DFT results

trigonal InAl₂N₃ [#156], neutral N vacancy (site 3 of 6), 48-atom cell / WC (remark: doubtful) / net spin moment of the cell 0.154 μB / largest spin moment on one atom 0.004 μB
(112̄0) rhombohedral PbCdSSe surface [#160], 8.3 Å film / r²SCAN+rVV10 / electron affinity 3.47 eV
(112̄0) trigonal TiWCN surface [#156], 7.2 Å film / LDA / mean distance to the nearest neighbour 2.049 Å / distance between the film's outermost nuclei 5.558 Å / shortest distance between two atoms 1.931 Å
monoclinic CoPtNi [#10] / EAM (force field) / lowest optical phonon at the zone centre (negative if imaginary) 55.11 cm⁻¹
(110) orthorhombic SnSiO₄ surface [#20], 15.3 Å film / PBE+D3 / ionization energy 8.52 eV
monoclinic Sc₃InGa₂N₆ [#8], neutral N vacancy (site 2 of 6), 24-atom cell, from the pure elements / r²SCAN+SOC (remark: doubtful: it includes the strain energy of another functional's geometry) / defect formation energy 2.52 eV
MgCuZnO3 [P3m1] / PBEsol / lattice constant a 3.213 Å / lattice constant c 7.776 Å / density 4.807 g/cm³ / mean distance to the nearest neighbour 1.949 Å / shortest distance between two atoms 1.941 Å
(100) orthorhombic ZrTiSi₂ surface [#31], 7.4 Å film / PBEsol / mean distance to the nearest neighbour 2.487 Å / distance between the film's outermost nuclei 5.703 Å / shortest distance between two atoms 2.373 Å
(0001) rhombohedral GaInO₃ surface [#148], 9.4 Å film / PBE0@PBE / ionization energy 8.06 eV
monoclinic Si₂GeO₆ [#5], substitutional Ga impurity at the Si site, 1 in 8 / PW91 / net spin moment of the cell 0.999 μB / largest spin moment on one atom 0.153 μB
trigonal WMo₂CrN₄ [#164] / LAK / density of states within about 0.4 eV of the Fermi level 0.429 states/eV per atom
hexagonal MgZrInC [#187] / PBEsol / density of states within about 0.4 eV of the Fermi level 0.294 states/eV per atom
trigonal In₃P₂As [#156] / PBEsol / energy of formation -0.19 eV/atom
1T-TiSe₂ [#164] / r²SCAN+D3(BJ) / density of states within about 0.4 eV of the Fermi level 0.282 states/eV per atom
(112̄0) rhombohedral HfSiC₂ surface [#160], 8.3 Å film / PBE / surface energy 1.46 J/m2
(100) tetragonal Pb₂SSe surface [#129], 4.3 Å film / PBEsol / ionization energy 4.85 eV
InGaSe2 [R3m] / PBE+D3(BJ) / volume 26.6 Å³/atom
(112̄0) trigonal LaYO₃ surface [#156], 3.8 Å film / HSE06@PBE / calculated band gap 4.33 eV
(112̄0) R8 Ge surface, 12.3 Å film, hydrogen-capped / PBEsol / electron affinity 3.99 eV
monoclinic Sc₅Al₃N₈ [#12], neutral Sc vacancy (site 2 of 3), 32-atom cell, from the pure elements / r2SCAN / defect formation energy 9.17 eV
(010) orthorhombic SnGeO₄ surface [#65], 13.3 Å film / PW91 / ionization energy 7.39 eV
HgAs2O6 [P-31m], (11-20) surface, 7.4 Å film / PBE / surface energy 0.43 J/m2
Si2SeS3 [Cm] / RPBE+D3 / hole mass (harmonic mean over directions) 1.579 m_e
(100) tetragonal SrCdSbF surface [#129], 4.4 Å film / RPBE / surface energy 0.42 J/m2